Simulation summary

Calculations on AcNi3Cu2 (space group P6/mmm) with r2SCAN yield an Im ε_inter at ħω = 3 eV of 14 and an Im ε_inter at ħω = 5 eV of 6.8. Calculations on CaMn₂C₂ (space group #139) with r2SCAN yield a net magnetization of 0.00 μ_B/atom.